{"compound": "MoC (molybdenum monocarbide)", "space_group": "P-6m2, #187", "system": "cleavage along the (0001) plane, WC-type structure, cut between atomic planes 1.41 Å apart, with Mo outermost on one side and C on the other", "method": "DFT-r2SCAN", "remark": "not checked against measurements", "relaxed work of separation (both faces together, in the 1×1 cell) [J/m²]": 9.38, "rigid work of separation (both faces together, unrelaxed) [J/m²]": 11.64, "peak traction (in rigid separation) [GPa]": 88.2, "opening at the peak traction [Å]": 0.56, "rigid work of separation per broken bond [eV]": 1.78}
{"compound": "AlAs (aluminum arsenide)", "space_group": "F-43m, #216", "system": "cleavage along the (111) plane, cut between atomic planes 2.46 Å apart, with Al outermost on one side and As on the other", "method": "HSE06 on r²SCAN geometries", "remark": "not checked against measurements; may depend on the slab's thickness", "relaxed work of separation (both faces together, in the 1×1 cell) [J/m²]": 3.06}
{"compound": "ZrB2 (zirconium diboride)", "space_group": "P6/mmm, #191", "system": "cleavage along the (11-20) plane, AlB2-type structure, cut between atomic planes 1.58 Å apart, with Zr and B outermost on both sides", "method": "r²SCAN+rVV10 on r²SCAN geometries", "remark": "not checked against measurements", "relaxed work of separation (both faces together, in the 1×1 cell) [J/m²]": 7.69, "rigid work of separation (both faces together, unrelaxed) [J/m²]": 8.06, "peak traction (in rigid separation, estimated at r2SCAN's peak opening) [GPa]": 57.4}
{"compound": "Rh (rhodium metal)", "space_group": "Fm-3m, #225", "system": "brittle cleavage along a (111) sheet of Hf solutes occupying Rh lattice sites, 4.0 Hf per nm² or 1 per 4 primitive cells of the plane, neutral cell, cut between atomic planes 2.19 Å apart", "method": "r²SCAN+rVV10 on r²SCAN geometries", "remark": "not checked against measurements; r2SCAN probably overstates the clean faces' magnetism", "relaxed work of separation (both faces together) [J/m²]": 5.36}
{"compound": "VC", "space_group": "Fm-3m", "system": "cleavage on the (100) plane, cut between atomic planes 2.07 Å apart, with V and C outermost on both sides", "method": "DFT-r2SCAN", "remark": "not checked against measurements", "relaxed work of separation (both faces together, in the 1×1 cell) [J/m²]": 2.69, "rigid work of separation (both faces together, unrelaxed) [J/m²]": 3.54, "peak traction (in rigid separation) [GPa]": 32.0, "opening at the peak traction [Å]": 0.36, "rigid work of separation per broken bond [eV]": 0.95}
{"compound": "RuAl (ruthenium aluminide)", "space_group": "Pm-3m, #221", "system": "cleavage along the (311) plane, cut between atomic planes 0.45 Å apart, with Ru outermost on one side and Al on the other", "method": "PBEsol on rescaled r²SCAN geometries", "remark": "not checked against measurements; may be of another magnetic state", "relaxed work of separation (both faces together, in the 1×1 cell) [J/m²]": 5.88, "rigid work of separation (both faces together, unrelaxed) [J/m²]": 6.23, "peak traction (in rigid separation, estimated at r2SCAN's peak opening) [GPa]": 35.9}
{"compound": "Zr (zirconium)", "space_group": "P63/mmc, #194", "system": "cleavage along the (11-20) plane, cut between atomic planes 1.62 Å apart", "method": "r²SCAN+rVV10 on r²SCAN geometries", "remark": "not checked against measurements; r2SCAN probably overstates the clean faces' magnetism", "relaxed work of separation (both faces together, in the 1×1 cell) [J/m²]": 3.90, "rigid work of separation (both faces together, unrelaxed) [J/m²]": 4.12, "peak traction (in rigid separation, estimated at r2SCAN's peak opening) [GPa]": 18.2}
{"compound": "Mg (magnesium metal)", "space_group": "P63/mmc, #194", "system": "cleavage along the (10-10) plane, cut between atomic planes 1.83 Å apart", "method": "r²SCAN+rVV10 on r²SCAN geometries", "remark": "not checked against measurements", "relaxed work of separation (both faces together, in the 1×1 cell) [J/m²]": 1.586, "rigid work of separation (both faces together, unrelaxed) [J/m²]": 1.606, "peak traction (in rigid separation, estimated at r2SCAN's peak opening) [GPa]": 8.42}
{"compound": "SrO (strontia)", "space_group": "Fm-3m, #225", "system": "cleavage along the (211) plane, with a stepped cut in a cell of 7.30 × 8.94 Å", "method": "DFT-r2SCAN", "remark": "not checked against measurements; may depend on the slab's thickness", "relaxed work of separation (both faces together, for the lowest structure found in r2SCAN) [J/m²]": 2.63}
{"compound": "SiC (silicon carbide)", "space_group": "P63mc, #186", "system": "cleavage along the (10-10) plane, wurtzite structure, cut between atomic planes 1.77 Å apart, with Si and C outermost on both sides", "method": "r²SCAN+rVV10 on r²SCAN geometries", "remark": "not checked against measurements", "relaxed work of separation (both faces together, in the 1×1 cell) [J/m²]": 5.69, "rigid work of separation (both faces together, unrelaxed) [J/m²]": 7.17, "peak traction (in rigid separation, estimated at r2SCAN's peak opening) [GPa]": 55.5}
{"compound": "Cu3Sn", "space_group": "Pmmn, #59", "system": "cleavage along the (001) plane, D0a structure, axes b < c < a, cut between atomic planes 1.51 Å apart, with Sn outermost on both sides", "method": "DFT-r2SCAN", "remark": "not checked against measurements", "relaxed work of separation (both faces together, in the 1×1 cell) [J/m²]": 1.707, "rigid work of separation (both faces together, unrelaxed) [J/m²]": 1.788, "peak traction (in rigid separation) [GPa]": 11.8, "opening at the peak traction [Å]": 0.51, "rigid work of separation per broken bond [eV]": 0.22}
{"compound": "Ir", "space_group": "Fm-3m", "system": "cleavage through a sheet of Re on Ir sites in the (111) plane, 3.91 Re per nm² or 1 per 4 primitive cells of the plane, neutral cell, cut between atomic planes 2.22 Å apart", "method": "RPBE on rescaled r²SCAN geometries", "remark": "not checked against measurements", "relaxed work of separation (both faces together) [J/m²]": 4.42}